Calculated properties

When La5RuAg4 (P4/mmm) is calculated with r2SCAN meta-GGA, the (ρλ)_max (worst transport axis) is 27.9 ×10⁻¹⁶ Ω m² and the current spin polarisation P is 0.0 %.